When hexagonal CaGaZn (P6$_{3}$/mmc, no. 194) is calculated with r²SCAN, the formation energy is -0.46 eV/atom.
When AgCdSn (I4mm) is calculated with PBEsol+SOC (remark: doubtful: it includes the strain energy of another functional's geometry), the formation energy is 0.02 eV/atom.
When MgCoB (P4/nmm) is calculated with DFT-LDA, the formation energy is -0.18 eV/atom.
When hexagonal Ag$_{3}$Co$_{2}$Ti$_{3}$ (P$\bar{6}$2m, no. 189) is calculated with GGA-PBEsol, the formation energy is -0.18 eV/atom.